Calculated properties

With HLE17, we obtain for Au2CdGeSe2S2 [P1] a hole mass (harmonic mean over directions) of 0.831 m_e.

Calculations on MoWSe6 [P4/n] with r²SCAN yield a hole mass (harmonic mean over directions) of 2.289 m_e.